pyrochlore Sc2Si2O7 (Fd-3m)
functional: TASK
remark: doubtful
electron effective mass: 3.63 m_e

HgCd<sub>5</sub>S<sub>3</sub>Se<sub>3</sub> (Cm)
functional: GGA-PBEsol
electron effective mass: 0.05 m_e

CrLaCl<sub>5</sub>F (I4mm)
functional: GGA-PBEsol
remark: doubtful
electron effective mass: 0.91 m_e

SnSSe (P63mc)
functional: r2SCAN+D3(BJ)
electron effective mass: 0.35 m_e

ordered In<sub>0.2</sub>Al<sub>0.8</sub>As<sub>0.6</sub>Sb<sub>0.4</sub> (C2)
functional: r²SCAN
electron effective mass: 0.34 m_e

Zn<sub>7</sub>S<sub>3</sub>Te<sub>4</sub> (Imm2)
functional: r²SCAN
electron effective mass: 0.15 m_e

Ga<sub>2</sub>RaBr<sub>6</sub> (R3), 2D sheet, 4L
functional: r2SCAN+D3(BJ)+SOC
electron effective mass: 1.02 m_e

IrSc<sub>5</sub>LuO<sub>12</sub> (P1)
functional: GGA-PBEsol
remark: doubtful: the gap is so narrow that the bands may be inverted
electron effective mass: 1.68 m_e

Ag4Cl2IBr (I-4)
functional: GFN1-xTB (tight binding)
electron effective mass: 0.69 m_e

Bi<sub>2</sub>ZnSrCa (Cmc2<sub>1</sub>)
functional: r²SCAN
remark: doubtful: the gap is so narrow that the bands may be inverted
electron effective mass: 0.05 m_e

Sb<sub>2</sub>TaVO<sub>8</sub> (Cm)
functional: GGA-PBEsol
electron effective mass: 2.05 m_e

InAl<sub>5</sub>As<sub>6</sub> (P31m)
functional: GGA-PBEsol
remark: doubtful
electron effective mass: 0.13 m_e

PdRbCsH<sub>4</sub> (I-4m2)
functional: HISS
electron effective mass: 0.69 m_e

CdZn4S3Se2 (I-4m2)
functional: vdW-DF2
electron effective mass: 0.12 m_e

Mn<sub>2</sub>MgF<sub>6</sub> (R-3)
functional: TM
electron effective mass: 0.57 m_e

Ge<sub>3</sub>As<sub>2</sub>P (C2/m)
functional: TASK
remark: doubtful
electron effective mass: 0.41 m_e

ordered Hf<sub>0.25</sub>Zr<sub>0.75</sub>Se<sub>2</sub> (R-3m)
functional: r2SCAN+D3(BJ)
electron effective mass: 0.42 m_e

tetragonal antiperovskite Li<sub>2</sub>HOCl
functional: TASK
electron effective mass: 0.55 m_e

SnZnCuNaS<sub>4</sub> (I-4)
functional: GGA-PBEsol
electron effective mass: 0.14 m_e

ordered TlO<sub>3</sub>Br<sub>0.5</sub>Cl<sub>0.5</sub> (R3m)
functional: GGA-PBEsol
electron effective mass: 0.85 m_e

Rb3NbSeSTe2 (Cm)
functional: r2SCAN+rVV10
electron effective mass: 1.03 m_e

SnZn3S4 (P-43m)
functional: GGA-PBEsol
remark: doubtful: the gap is so narrow that the bands may be inverted
electron effective mass: 0.37 m_e

beta-zinc orthoarsenite
functional: HSE
remark: doubtful
electron effective mass: 2.01 m_e

CdSnSCl2 (Cmcm, orthorhombic), free-standing 2D crystal, N = 2 layers
functional: r2SCAN+rVV10
electron effective mass: 0.51 m_e

YNa<sub>2</sub>KBr<sub>6</sub> (R3)
functional: GGA-PBEsol
remark: doubtful
electron effective mass: 3.47 m_e

ZnSr<sub>2</sub>O<sub>2</sub>I<sub>2</sub> (I4/mmm), 2D sheet, 3L
functional: rVV10
electron effective mass: 0.31 m_e

Be2SeTe (I-42d)
functional: GGA-PBEsol
remark: doubtful
electron effective mass: 0.34 m_e

ordered SrHf<sub>0.5</sub>Zr<sub>0.5</sub>O<sub>3</sub> (I4/m)
functional: GGA-PBEsol
electron effective mass: 0.66 m_e

Na5Cl4Br (C2/m)
functional: TASK
electron effective mass: 0.44 m_e

Al5As4P (I-4)
functional: HSE
remark: doubtful
electron effective mass: 0.31 m_e

BaMg2PNO8 (P3)
functional: GGA-PBEsol
electron effective mass: 0.52 m_e

BiSbSeTe<sub>2</sub> (Cm), 2D sheet, 2L
functional: HSE06+D3(BJ)
electron effective mass: 0.10 m_e